DFT results

GLLB-SC gives HfSi5N8 (Pm, monoclinic) a computed band gap of 4.97 eV.

DFT-HSE06 gives SrRuN2 (P4/nmm) a computed band gap of 0.00 eV.

DFT-r2SCAN gives MnTiO2Br2 (Pmm2, orthorhombic) a computed band gap of 0.27 eV.

As measured, GaAs0.25Sb0.75 (alloy, F-43m) has a band gap of 0.68 eV (polycrystal, 300 K, optical). DFT-r2SCAN gives ordered GaAs0.25Sb0.75 (P-43m, cubic) (remark: doubtful: the gap is so narrow that the bands may be crossed or inverted) a computed band gap of 0.13 eV.

PBE0@PBE gives HfSnO4 (Cmmm, orthorhombic) (under biaxial strain of +2.4% in the (001) plane, other dimensions fixed) a computed band gap of 4.54 eV.

HSE06@PBE predicts that SnGe2SiO8 (C2/m, monoclinic) (-0.5% (001) biaxial strain) has a computed band gap of 3.92 eV.

When unstrained MoN (phase not stated) is measured, the band gap is 0 eV (a metal, no gap). DFT-PBEsol predicts that NiAs-type molybdenum mononitride (-1.6% (10-10) biaxial strain) has a computed band gap of 0.00 eV.

In the lab, AlP (F-43m) shows a band gap of 2.49 eV (300 K, indirect). WC gives zinc-blende aluminum monophosphide a computed band gap of 1.49 eV.

r2SCANh predicts that Sr3SiSe (P3m1, trigonal) (under 4 GPa pressure) has a computed band gap of 1.22 eV.

DFT-PBE predicts that In4Ga2P3As3 (Cm, monoclinic) has a computed band gap of 0.00 eV.

GW (G₀W₀@PBE) predicts that ordered Hf0.5Zr0.5O2 (P-4m2, tetragonal) (under 12 GPa pressure) has a computed band gap of 5.86 eV.

In the lab, ZnO (F-43m) shows a band gap of 3.27 eV (zinc blende). DFT-PBE gives B3 zinc monoxide a computed band gap of 0.63 eV.

DFT-PBEsol predicts that Sr2SnTiO6 (P4/mmm, tetragonal) (initial symmetry P4/mmm) has a computed band gap of 1.93 eV.

HSE06@PBE gives W4S5Se3 (Pm) (+0.5% biaxial strain in the (001) plane) a computed band gap of 1.26 eV.

DFT-PBEsol gives MgZrBi2 (R-3m, rhombohedral) (uniaxial strain ∥ [0001]: -0.5%) a computed band gap of 0.00 eV.

DFT-PBE predicts that NiAg (R-3m) (at 1.5 GPa) has a computed band gap of 0.00 eV.